We ran HSE06 on MgPb2SnSe3S (Pm) and found that its mixing energy relative to MgPb2SnS4 and MgPb2SnSe4 in the P2/m structure is 1.96 meV/atom.